Simulation summary

cubic TiAu2Al(110) in Fm-3m, 4.5 Å thick by DFT-r2SCAN => surface energy 1.29 J/m2
monoclinic AgGaOS(001) in P21/c, 5.8 Å thick by DFT-HSE06 => electron affinity 3.70 eV
trigonal Au2In6Sn in P-3m1, neutral point defect V_{Sn}, 36-atom simulation cell by HSE12s => density of states within about 0.4 eV of the Fermi level 0.349 states/eV per atom
Ta2TiNb3Mo10 in Amm2 by DFT-PBEsol => longitudinal speed of sound in a polycrystal 5.889 km/s, transverse speed of sound in a polycrystal 3.014 km/s, elastic Debye temperature 399.4 K